Computed values

Calculations on ZnCuBa4 (#123) with r2SCAN+rVV10 yield a field gradient Vzz (Cu) of 0.73 ×10²¹ V/m², a quadrupole coupling size (Cu) of 3.86 MHz, a highest NQR line (Cu) of 1.93 MHz, a field gradient Vzz (Zn) of 1.00 ×10²¹ V/m², a quadrupole coupling size (Zn) of 2.95 MHz and a highest NQR line (Zn) of 0.885 MHz. Calculations on electrons as charge carriers in Zr3Sc4O12 (#1) with HSE06 + SOC yield a highest power factor over relaxation time (600 K) of 6.8 ×10¹⁰ W/(m K² s) and a highest power factor over relaxation time (900 K) of 8.5 ×10¹⁰ W/(m K² s). Calculations on BaSrInGa (F-43m) with r2SCAN yield a mean Bader basin volume (Ba) of 30.0 Å³, a mean Bader basin volume (Sr) of 22.8 Å³, a mean Bader basin volume (In) of 45.2 Å³ and a mean Bader basin volume (Ga) of 40.5 Å³. Calculations on a Gd_In center in CuAu-I AlInAs2 (optimal growth conditions for forming the defect) with r2SCAN+rVV10 with HSE06 band edges yield a formation energy with Fermi level in mid gap of 1.95 eV.